Calculated properties

Formula  Space group  System  Functional  Remark  Result
Y3NiZn2 intermetallic  P2/m, monoclinic  -  GGA-PBEsol  -  elastic Debye temperature 292.0 K
niobium telluride (Nb2Te3)  P21/m, monoclinic  neutral vacancy on the tellurium sublattice (VTe) (5-fold site), Te-rich environment, 30 atoms per supercell  mBEEF  doubtful: it includes the strain energy of another functional's geometry  formation energy 2.50 eV
Ti5Cu2Al3 intermetallic  P-1, triclinic  neutral copper-on-titanium antisite defect (CuTi) (next to 8 Al and 4 Ti), supercell size: 30 atoms, reference: pure elements  r²SCAN  -  formation energy 0.83 eV
Ta3W2Ru intermetallic  P4/mmm, tetragonal  (110) slab, 9.0 Å slab  HSEsol  doubtful: it includes the strain energy of another functional's geometry  surface energy 3.42 J/m2
strontium scandium phosphide (SrScP)  P4/nmm, tetragonal  (100) slab, 16.6 Å slab  HSE03  -  computed band gap 0.00 eV
MgHf2Zr intermetallic  P4mm, tetragonal  -  PET-OMAD-S (machine-learned potential)  -  formation energy 0.02 eV/atom
WSeTe  Pmmn, orthorhombic  bismuth-for-selenium substitution (BiSe), 1 out of 8  r2SCAN+rVV10  -  lattice constant a 3.433 Å; lattice constant b 13.99 Å; lattice constant c 5.936 Å; mean distance from the doped site to its 3 nearest neighbours 2.861 Å; change in volume per atom 1.635 %
MgCN2 (magnesium carbodiimide)  R-3m, rhombohedral  (10-10) slab, 6.6 Å slab  MACE-MPA-0 (machine-learned potential)  -  surface energy 1.23 J/m2